First-principles data

According to HSE06 hybrid DFT, an O vacancy with added NH near the interface of amorphous HfO2 on amorphous In2O3 (0.0 Å into the amorphous HfO2 from interface 1) (remark: one site in one model; the passivant doesn't stay bonded at the defect; the defect moves or rebonds away from this site; its depth differs with its charge) has a net magnetic moment (spin only) in charge state +5 of 1 μB and a maximum Hirshfeld spin moment on a single atom (N), charge state +5 of 0.51 μB.
According to r2SCAN meta-GGA, an In atom (bonded to 5 O; 3.91 Å from the defect) at interstitial H (charge -1; as H on metal; nearest metals Zn at 1.6 Å, In at 1.8 Å, Zn at 2.3 Å, Zn at 3.3 Å and In at 3.4 Å) in a-InZnO (In:Zn = 1:2) (remark: such values missed their lab check, which had only other elements; a learned potential made the glass; usually not the lowest form at this charge) has a quadrupole coupling constant C_Q of ¹¹⁵In of 211 MHz and an electric field gradient asymmetry parameter of 0.47.
At the r²SCAN+rVV10 + harmonic transition-state theory on rescaled rev-vdW-DF2 geometries and vibrations level, outward diffusion of B at the TiN(100) surface (absorbed B (up to 2.15 Å deep) to adsorbed, each in its lowest-energy site, 1.4 atoms/nm²) (remark: not checked against measurements; magnetic, but relaxed without spin; the highest saddle may be that of a move along the surface; the saddle leads to a state with a displaced host atom) shows a rate constant at 200 °C expressed as log₁₀(k/s⁻¹) of 9.7, a rate constant at 300 °C expressed as log₁₀(k/s⁻¹) of 10.3 and a rate constant at 400 °C expressed as log₁₀(k/s⁻¹) of 10.7.
At the HSE06 hybrid DFT level, Zr on Si's site next to interstitial Cu in α-quartz SiO2 (P3221) (in its lowest form at each charge) (remark: not checked against measurements) shows an Ω_rel for q = +1 with E_F at the valence-band maximum of 28.2 Å³, a V_rel (q = +1, E_F = CBM) of 45.1 Å³, a gradient of formation energy against tensile biaxial strain, (001) plane, charge +1, p-type limit (E_F at VBM) of -116 meV/%, a minimum ∂E_form/∂ε over orientations, uniaxial tension along [100] with lateral relaxation, charge state +1, Fermi level at E_v of -86 meV/% and a formation energy change per unit tensile strain under [100] uniaxial stress, highest value over orientations, q = +1, E_F at the valence band maximum of 4 meV/%.